Computed values

formula  symmetry  system  functional  remark  result
a-SiO2 capped with 2.1 trimethylsiloxy and 2.1 OH groups per nm²  -  Br atom (bonded to Hf; Br-Hf 2.56 Å; one of 2 alike) of intact adsorbed HfBr4, surface coverage 0.69 nm⁻²  r²SCAN ΔSCF on r²SCAN+rVV10 geometries  its lab check passed, but had no case like this; one small patch, and a learned potential made the glass; the surface is metastable, as it has a lower form  core-level Br 3d5/2 binding energy (from the vacuum level of the adsorbate-free surface, calibrated to one measured line) 73.38 eV
hydrogen-terminated 4H-SiC(0001) with one Si-H bond per top-layer Si atom  -  etch step (*C)3Si• + ClF3(g) → (*C)3SiF + ClF2(g) (the dangling bond taking F from ClF3), cell area 0.98 nm²  RPBE//r²SCAN+rVV10  r2SCAN+rVV10 missed its lab check on barriers; a state is metallic, and so sensitive to the k-mesh; a structure isn't fully relaxed; no saddle was found; on the hexagonally stacked one of this polytype's two terraces; semilocal DFT tends to lower or remove radicals' barriers  overall barrier (largest rise from any state to a later one, desorption included) 0.13 eV
Ru(0001) surface with a (2×2) overlayer of O in hcp hollows at 0.25 ML coverage  -  band of the antisymmetric deformation of CH3 bonded to N (mixed with the antisymmetric deformation of CH3 bonded to Si; the 2nd highest in wavenumber of 3 such; 2 modes per cell) at the reacting site after the step SiMe3(NMe2) → SiMe3* + NMe2*, 1.0 nm² surface cell  r²SCAN+rVV10  the product may have lower forms  share of the named motion in the band 67 %
interstitial Sb in organosilicate glass (SiCOH), CH3/Si = 1/3  -  net charge 0, mean of per-cell minimum-energy sites  DFT (r2SCAN)  the glass is a bond-switching model  Bader charge of Sb 0.37 e; net spin moment 1 μB
O vacancy near the a-HfO2/monolayer-WSe2 interface  -  a-HfO2 side, 5.2 Å from interface 1, site with 4 Hf nearest neighbors  HSE06+D3(BJ)  one site in one model  net spin moment (charge state 0) 0.00 μB; shortest distance across the vacancy, Hf-Hf (charge state 0) 3.23 Å
Zr-doped zinc-blende ZnO (2.08% of cation sites) with 2.08% compensating cation vacancies  -  cell and ions relaxed to zero stress, single Zn46ZrO48 SQS cell  HSE06 on r²SCAN+rVV10 geometries  not checked against measurements  energy relative to the wurtzite phase 27.7 meV per formula unit
V2AlC  P63/mmc  Li on Al's site  DFT (r2SCAN)  not checked against measurements  solution energy (against bulk Li and bulk Al) 1.39 eV
second intermediate in the aqueous cleavage of the Si-O bond of SiF3-OHf(OH)3 (a cluster model of a silicate of Hf) by H3PO4  -  3 further explicit waters, etchant at 1 mol/L, associative path; at this point: adduct  B3LYP-D4/C-PCM  -  Si-O distance (bond to the leaving group) 1.786 Å
bare TiN(100)  -  surface N atom (bonded to 5 Ti, and to Al of the adsorbate; level with the adsorbate-free surface's top heavy atom) beside the adsorbed product of the step AlEt3 → AlEt2* + Et*, coverage 0.86 per nm²  r²SCAN+rVV10  the product may have lower forms  shortest bond length N-Ti 2.11 Å; longest bond length N-Ti 2.24 Å; bond length N-Al (to the adsorbate) 1.92 Å
In-Ga-O in the amorphous phase (In:Ga at. ratio 3:1)  -  H atom (neighbours In at 1.92 Å (which has 5 O), In at 2.14 Å (6 O); nearest O at 2.52 and 2.58 Å) at an O vacancy holding one H (charge +1; as H on metal; the missing O was bonded to 3 In and 1 Ga; nearest metals In at 2.1 Å, Ga at 2.2 Å, In at 2.2 Å, In at 2.5 Å and In at 3.4 Å)  DFT (r2SCAN)  such values missed their lab check, which had only other elements; a learned potential made the glass  quadrupole coupling C_Q of ²H 0.029 MHz; field-gradient asymmetry η 0.60
Al  Fm-3m  Ru-H pair (Ru on Al's site and interstitial H), 108-site supercell, 3.33 Å apart, sharing 2 host neighbours, H beside 4 Al  RPBE on rescaled r²SCAN geometries  not checked against measurements  binding energy (positive if they attract) 0.067 eV
In-Ga-O in the amorphous phase (In:Ga at. ratio 2:1)  -  Ga atom (bonded to 5 O; 2.84 Å from the defect) at interstitial H (charge +1; as a hydroxyl; nearest metals Ga at 2.2 Å, Ga at 2.5 Å, In at 2.7 Å, In at 2.8 Å and Ga at 2.8 Å)  DFT (r2SCAN)  not checked against measurements; a learned potential made the glass; without the cell's charged background, about 0.2 eV higher per unit of positive charge; with the core hole its sign may differ  initial-state Ga 1s binding-energy shift (relative to its element's mean in the defect-free film) 0.15 eV; initial-state Ga 1s binding-energy shift (relative to the same atom without the defect) 0.10 eV
Ga-Zn-O in the amorphous phase (Ga:Zn at. ratio 1:5)  -  O atom (bonded to 2 Ga and 1 Zn at 1.88 to 1.92 Å), quenched, defect-free, sample ID 4  r²SCAN with semicore states  such values missed their lab check; a learned potential made the glass  quadrupole coupling C_Q of ¹⁷O 4.74 MHz
Bi diffusion along the Σ11 (113)[1-10] symmetric tilt grain boundary in fcc Rh  -  -  RPBE  the same calculation in r2SCAN missed its lab check  activation energy including any defect formation (along [1-10]) 2.12 eV; activation energy including any defect formation (along [33-2]) 2.73 eV; activation energy in the easiest direction minus the bulk's -0.81 eV; activation energy in the easiest direction minus the bulk's, plus the segregation energy -1.30 eV
Si2Cl6 adsorbed on Ni/Si-terminated NiSi(111) precovered with 1.7 CH2CHCH2 per nm²  -  1.16 nm² cell  RPBE//rev-vdW-DF2  the same calculation in rev-vdW-DF2 missed its lab check on clean surfaces  adsorption energy (negative if bound) 0.47 eV; change in adsorption energy from the clean surface (positive if weaker) 0.08 eV
GaP (F-43m) with a substitutional tellurium concentration of 1.5×10²¹ cm⁻³ (6.25% of the phosphorus sublattice)  -  neutral dopants in a periodic supercell, undoped r2SCAN lattice parameters, without SOC  TASK on r²SCAN geometries  not checked against measurements  dopant scattering potential for electrons (rms matrix element times cell volume, between states 1.15 Å⁻¹ apart and 0.03 eV from the band edge) 120 eV Å³
wurtzite AlN  P6_3mc  S–vacancy defect pair (S_N–V_Al), q = -1, S = 1/2, approximately C1 symmetry  DD-PBE0 on HSE06 geometries  -  net spin on all the Al atoms 0.02 electrons; net spin on all the N atoms 0.94 electrons; net spin on all the S atoms 0.04 electrons
wurtzite InN  -  La-for-In substitution, defect conc. 1E20/cm³, charge 0  PBEsol (partly with r²SCAN force constants) + T-matrix and Boltzmann transport  the same calculation in r2SCAN missed its lab check; the host's gap nearly or wholly closes in this functional  lattice thermal conductivity at 300 K (perpendicular to c) 64.4 W/(m K); lattice thermal conductivity at 300 K (along c) 65.3 W/(m K)
Zr(NEtMe)4 adsorbed on W(110), with half a layer of O in threefold hollows (2×1)  -  coverage 0.59 × 10¹⁴ cm⁻², molecular state  r²SCAN+rVV10  not checked against measurements; at best metastable, as a reacted form is lower in r2SCAN+rVV10  adsorption energy (negative if bound) -2.72 eV
reactant complex of the gas-phase ligand exchange MoCp2Cl2 + BH3 → MoHCp2Cl + BH2Cl  -  spin singlet  PW6B95-D3(BJ)//ωB97X-D3(BJ)  not checked against measurements  enthalpy at 298 K relative to the separated reactants -85.2 kJ/mol
reaction Ni(CH3CH(CH2)CH3)Cl* → Ni(CH3C(CH2)CH3)Cl* + H* on Al-terminated Ni2Al3(10-11)  -  -  harmonic transition-state theory on RPBE//rev-vdW-DF2  the barrier may be too low, as DFT didn't follow the whole path  log10 of the forward rate constant in s⁻¹ (200 °C) 9.2; log10 of the forward rate constant in s⁻¹ (300 °C) 9.9; log10 of the forward rate constant in s⁻¹ (400 °C) 10.3; log10 of the backward rate constant in s⁻¹ (300 °C, per site at unit coverages) 8.0
reaction Hf(CH3)2Cp2(g) + 4 SiH3Cl(g) → HfSi(s) + 2 SiCl2(g) + 6 C2H4(g) + SiH4(g)  -  -  optB88-vdW//rev-vdW-DF2  this method missed its lab check, putting depositions too far uphill  electronic reaction energy 4.12 eV; reaction free energy with each gas at 1 bar (200 °C) 1.29 eV; reaction free energy with each gas at 1 bar (300 °C) 0.65 eV; reaction free energy with each gas at 1 bar (400 °C) 0.02 eV
AlOs  Pm-3m  vacancy-mediated Rh diffusion, substituting for Al, as a complex with a vacant Al site  DFT (r2SCAN)  this method missed its lab check; a lower, disordered structure isn't counted; an upper bound  activation energy of diffusion at a fixed vacancy concentration 3.78 eV
atomic Cl on the Si-terminated NbSi2(10-12) surface  -  1.0 Cl atoms/nm², most stable site  r²SCAN+rVV10 on rescaled rev-vdW-DF2 geometries  the same calculation in rev-vdW-DF2 missed its lab check on pure metals; a host atom moved far off its site  adsorption energy (Cl taken from gaseous HCl minus ½ H2, negative if exothermic) -1.42 eV
aqueous-phase Si–N bond cleavage by H2O in the silicon nitride model cluster SiF3-NHSiH3  -  associative route in pure H₂O, 6 explicit waters in addition to the reactants  ωB97M-V/SMD//B3LYP-D4  this method missed its lab check; in ωB97M-V/SMD it lies below a neighboring minimum, so is no barrier from that side; the vibrations don't confirm a saddle  Gibbs energy of the first transition state relative to the separated reactants (Si-O forms and H transfer, 25 °C) 25.3 kJ/mol
LiF (100) surface  -  ligand transfer F* + SiH2Cl2 → Cl* + SiH2FCl, which hands Cl to a top Li atom (originally bonded to 5 F), 1.18 nm² supercell  r²SCAN+rVV10  the saddle may be that of another motion  zero-point correction to the activation barrier (from the adsorbed state) 0.01 eV; zero-point correction to the transition-state energy (relative to the separated reactants) 0.04 eV
tantalum–mercury neutral-atom pair in isolation  -  head-on approach along the lowest potential curve found, at the stated c.m. energy  scalar-relativistic MP2  not checked against measurements; lacks spin-orbit coupling, which matters here; less sure, as one determinant describes the pair poorly  distance of closest approach (at 3 eV) 2.090 Å; distance of closest approach (at 10 eV) 1.814 Å
gaseous Sn(NEtMe)3  -  name: tris(ethylmethylamido)tin  ωB97M-V//ωB97X-D3(BJ)  -  H 1s share of the orbital emptied by vertical ionization 7 %
bixbyite In2O3  Ia-3  Mo-for-In substitution, charge +2, spin 1/2, on the In site with 6 O at a mean 2.19 Å, about C2 symmetry, nucleus: Mo with 6 O at 1.87 to 2.19 Å, part of the defect and with the most spin  hybrid DFT (HSE06)  transition-metal guests' couplings missed their lab check; the orbital term is left out, and may be large  principal ⁹⁵Mo hyperfine value (smallest in size) 42.3 MHz; principal ⁹⁵Mo hyperfine value (middle in size) 71.9 MHz; principal ⁹⁵Mo hyperfine value (largest in size) 161 MHz; core-polarization part of the isotropic ⁹⁵Mo hyperfine coupling 18.9 MHz
the reaction Ru(CO)4* → Ru(CO)3* + CO* on Al-terminated RuAl(100) precovered with 13.0 H per nm²  -  1.07 nm² cell  r²SCAN+rVV10//rev-vdW-DF2  the same calculation in rev-vdW-DF2 missed its lab check on clean surfaces' barriers; the saddle has no imaginary mode on a rigid slab; the layer rearranges into a higher form than its reference, and a lower one may exist  energy of the transition state relative to the gas-phase reactant -3.14 eV; energy of the transition state less that on the clean surface, both relative to the gas 0.01 eV
reaction Al(N(CH3)2)(dmap)* → Al(dmap)* + N(CH3)2* on Al-terminated NiAl(100)  -  dmap: 1-dimethylamino-2-propoxide  harmonic transition-state theory on rev-vdW-DF2  this method missed its lab check on barriers  log10 of the forward rate constant in s⁻¹ (200 °C) 6.2; log10 of the forward rate constant in s⁻¹ (300 °C) 7.5; log10 of the forward rate constant in s⁻¹ (400 °C) 8.4; log10 of the backward rate constant in s⁻¹ (300 °C, per site at unit coverages) 5.6
amorphous ZrSiO4 with one added Co atom  -  charge state +1, EF at midgap, averaged over the lowest-energy site of each cell  DD-PBE0 on r²SCAN geometries  not checked against measurements; a learned potential made the glass  solution energy (against a free Co atom) -3.32 eV